formula, symmetry, functional, result
ordered In0.5Al0.5Se, C2/c, PET-MAD-S 1.6 (machine-learned potential), lowest ω_opt(Γ) (< 0 if imaginary) 19.57 1/cm
ordered Hg0.2Zn0.8Se0.4Te0.6, R3m, SevenNet-0 (machine-learned potential), cell volume per atom 28.4 Å³ per atom